Calculated properties

An O atom (neighbours Ga at 1.94 Å (which has 5 O), Zn at 2.06 Å (4 O), In at 2.25 Å (5 O), In at 2.31 Å (5 O); 2.73 Å from the defect) at an O vacancy holding one H (charge +1; as H on metal; the missing O was bonded to 3 In and 1 Zn; nearest metals Zn at 2.0 Å, In at 2.0 Å, In at 2.7 Å, In at 3.1 Å and Ga at 3.3 Å) in amorphous InGaZnO4 (cooled at 3 K/ps) was studied in HSE06 on r2SCAN geometries (remark: such values missed their lab check; a learned potential made the glass), where its C_Q(¹⁷O) equals -3.08 MHz and its η_Q equals 0.63.